Computed values

orthorhombic Ba₂PbO₄ (Pbam, no. 55) by GGA-PBEsol => mean distance to the closest neighbouring atom 2.331 Å, cell parameter a 6.475 Å, b-axis length 10.58 Å, cell length c 3.586 Å, average distance from the Ba site to its 7 nearest neighbors 2.723 Å
rhombohedral Hf₂Zr₂C₃N (R-3m, no. 166), ε_biax = +1% in the (0001) plane, all other strains zero by r²SCAN => mean distance to the closest neighbouring atom 2.303 Å, smallest first-neighbour distance of nitrogen 2.355 Å, longest N–neighbour distance in the first coordination sphere 2.355 Å
VCl₃, sheet, +1.2% in-plane biaxial strain by GGA-PBE => mean distance to the closest neighbouring atom 2.389 Å, vertical distance between the top and bottom atoms 2.712 Å, smallest first-neighbour distance of chlorine 2.389 Å, longest Cl–neighbour distance in the first coordination sphere 2.389 Å
tetragonal Ag₂NiSn (P4/nmm, no. 129), ε_biax = -4.5% in the (001) plane, all other strains zero by GGA-PBEsol => mean distance to the closest neighbouring atom 2.631 Å, smallest first-neighbour distance of silver 2.630 Å, longest Ag–neighbour distance in the first coordination sphere 3.279 Å
LaNbO4 (P-4m2), on the lattice of YNbO4 by GGA-PBE => mean distance to the closest neighbouring atom 2.143 Å, average distance from the La site to its 4 nearest neighbors 2.273 Å
tetragonal MgNd₂Cu₂ (P4/mbm, no. 127), ε_biax = -2.4% in the (001) plane, all other strains zero by GGA-PBEsol => mean distance to the closest neighbouring atom 2.761 Å, smallest first-neighbour distance of neodymium 2.893 Å, longest Nd–neighbour distance in the first coordination sphere 2.939 Å
tetragonal HfTaB₂ (P4/mmm, no. 123), at the lattice parameters of HfTaC₂ by r²SCAN => mean distance to the closest neighbouring atom 2.267 Å, average distance from the B site to its 6 nearest neighbors 2.271 Å
tetragonal CsKPb₂Cl₆ (P4/mmm, no. 123), at the lattice parameters of CsKSn₂Cl₆ by GGA-PBEsol => mean distance to the closest neighbouring atom 2.964 Å, average distance from the Pb site to its 6 nearest neighbors 2.748 Å
tetragonal BaSrAl₇Ge (P4mm, no. 99), ε_biax = +3% in the (001) plane, all other strains zero by GGA-PBE => mean distance to the closest neighbouring atom 2.881 Å, smallest first-neighbour distance of strontium 3.569 Å, longest Sr–neighbour distance in the first coordination sphere 3.582 Å
orthorhombic Nb₅MoN₆ (Amm2, no. 38), +2% uniaxial deformation along [010], cell otherwise fixed by GGA-PBE => mean distance to the closest neighbouring atom 2.200 Å, smallest first-neighbour distance of niobium 2.192 Å, longest Nb–neighbour distance in the first coordination sphere 2.249 Å
orthorhombic ordered Sn₀.₅Ge₀.₂₅Si₀.₂₅ (Pmm2, no. 25), ε_biax = +2% in the (001) plane, all other strains zero by LDA => mean distance to the closest neighbouring atom 2.565 Å, smallest first-neighbour distance of silicon 2.498 Å, longest Si–neighbour distance in the first coordination sphere 2.614 Å
orthorhombic NbMo₂ReS₈ (Imm2, no. 44), ε_biax = +1.5% in the (010) plane, all other strains zero by PBE+D3(BJ) => mean distance to the closest neighbouring atom 2.409 Å, smallest first-neighbour distance of sulfur 2.395 Å, longest S–neighbour distance in the first coordination sphere 2.457 Å
monoclinic ordered Hf₀.₅Ti₀.₅Br₄ (P2, no. 3), at the lattice parameters of HfTiCl₈ by PBE+D3(BJ) => mean distance to the closest neighbouring atom 2.458 Å, average distance from the Br site to the atoms in its nearest-neighbour shell 2.553 Å
IrMn (C2/m), +1.5% biaxial strain in the (001) plane, other dimensions held by GGA-PBEsol => mean distance to the closest neighbouring atom 2.617 Å, smallest first-neighbour distance of iridium 2.617 Å, longest Ir–neighbour distance in the first coordination sphere 2.723 Å
MnPdF4 (Cmmm), on the lattice of MnNiF4 by GGA-PBEsol => mean distance to the closest neighbouring atom 1.960 Å, average distance from the Pd site to its 6 nearest neighbors 2.132 Å
tetragonal WNi (P4/mmm, no. 123), ε_biax = +1.6% in the (001) plane, all other strains zero by r²SCAN => mean distance to the closest neighbouring atom 2.667 Å, smallest first-neighbour distance of nickel 2.667 Å, longest Ni–neighbour distance in the first coordination sphere 2.696 Å
TaV2N3 (P-6m2), on the lattice of TaNb2N3 by LDA => mean distance to the closest neighbouring atom 2.184 Å, average distance from the V site to its 6 nearest neighbors 2.172 Å
monoclinic ZrHf₅C₆ (C2/m, no. 12), at the lattice parameters of ZrTa₅C₆ by r²SCAN => mean distance to the closest neighbouring atom 2.244 Å, average distance from the Hf site to its 6 nearest neighbors 2.250 Å
trigonal Cu₂AuIn₂ (P3m1, no. 156), at the lattice parameters of Ni₂AuIn₂ by GGA-PBEsol => mean distance to the closest neighbouring atom 2.549 Å, average distance from the Cu site to its 11 nearest neighbors 2.702 Å
ScSbSeTe₂, sheet, at the lattice parameters of AsSbSeTe₂ by GGA-PBE => mean distance to the closest neighbouring atom 2.776 Å, vertical distance between the top and bottom atoms 7.102 Å, average distance from the Sc site to its 6 nearest neighbors 2.853 Å
MnFeAu2 (Pmmm), on the lattice of MnFePt2 by GGA-PBEsol => mean distance to the closest neighbouring atom 2.652 Å, average distance from the Au site to its 12 nearest neighbors 2.680 Å
monoclinic In₄Ga₂As₃Sb₃ (C2, no. 5), +2.4% uniaxial deformation along [001], cell otherwise fixed by r²SCAN => mean distance to the closest neighbouring atom 2.608 Å, smallest first-neighbour distance of gallium 2.510 Å, longest Ga–neighbour distance in the first coordination sphere 2.689 Å
tetragonal Zr₂Al (I4/mcm, no. 140), at the lattice parameters of Zr₂Fe by GGA-PBEsol => mean distance to the closest neighbouring atom 2.643 Å, average distance from the Al site to its 10 nearest neighbors 2.762 Å
CrPCl, sheet, uniaxially strained in-plane by +3%, normal to a shortest lattice vector by GGA-PBEsol => mean distance to the closest neighbouring atom 2.336 Å, vertical distance between the top and bottom atoms 2.540 Å, smallest first-neighbour distance of phosphorus 2.246 Å, longest P–neighbour distance in the first coordination sphere 2.262 Å, in-plane strain perpendicular to the loading direction -0.836 %
Hf₂ZrSe₆, sheet, -1.5% in-plane biaxial strain by GGA-PBEsol => mean distance to the closest neighbouring atom 2.646 Å, vertical distance between the top and bottom atoms 3.197 Å, smallest first-neighbour distance of selenium 2.644 Å, longest Se–neighbour distance in the first coordination sphere 2.664 Å
orthorhombic CdMnTe₂ (Pmmm, no. 47), sheared by +1.2% between the [010] and [100] axes by GGA-PBEsol => mean distance to the closest neighbouring atom 2.897 Å, smallest first-neighbour distance of tellurium 2.897 Å, longest Te–neighbour distance in the first coordination sphere 2.936 Å
WSiC2 (P3m1), -3.6% biaxial strain in the (0001) plane, other dimensions held by GGA-PBEsol => mean distance to the closest neighbouring atom 1.884 Å, smallest first-neighbour distance of silicon 1.820 Å, longest Si–neighbour distance in the first coordination sphere 1.891 Å
cubic Mg₄TiN₄ (P-43m, no. 215), at the lattice parameters of Mg₄ZrN₄ by GGA-PBE => mean distance to the closest neighbouring atom 2.126 Å, average distance from the Ti site to its 4 nearest neighbors 2.099 Å
monoclinic ordered Ge₀.₁₈₇₅Si₀.₈₁₂₅ (Pm, no. 6), ε_biax = +1.5% in the (001) plane, all other strains zero by GGA-PBE => mean distance to the closest neighbouring atom 2.396 Å, smallest first-neighbour distance of germanium 2.431 Å, longest Ge–neighbour distance in the first coordination sphere 2.453 Å
NbSnTe4 (P-3m1), on the lattice of VSnTe4 by PBE+D3(BJ) => mean distance to the closest neighbouring atom 2.879 Å, average distance from the Nb site to its 6 nearest neighbors 2.826 Å
orthorhombic RuW₂NbO₈ (Cmmm, no. 65), +4.5% uniaxial deformation along [001], cell otherwise fixed by GGA-PBEsol => mean distance to the closest neighbouring atom 1.997 Å, smallest first-neighbour distance of oxygen 1.966 Å, longest O–neighbour distance in the first coordination sphere 2.105 Å
rhombohedral ordered Ge₀.₇₅Si₀.₂₅ (R-3m, no. 166), sheared by +3% between the [11-20] and [1-100] axes by GGA-PBE => mean distance to the closest neighbouring atom 2.426 Å, smallest first-neighbour distance of germanium 2.432 Å, longest Ge–neighbour distance in the first coordination sphere 2.492 Å